DFT results

crystal; symmetry; case; method; result
epsilon-InSe; P-6m2; sheet, 2 layers; rev-vdW-DF2; reciprocal of the direction-averaged inverse hole effective mass 1.847 m_0
ordered KI0.25Cl0.75; No. 221; -; PBEsol; "reciprocal of the direction-averaged inverse hole effective mass 1.210 m_0; Hill shear modulus 8.58 GPa; aggregate Young's modulus Y (VRH) 21.90 GPa; highest Gamma-point phonon wavenumber of the calculated cell 179.7 1/cm; KCl–KI mixing energy (Fm-3m endmembers as reference) 45.09 meV/atom; ν_VRH 0.277"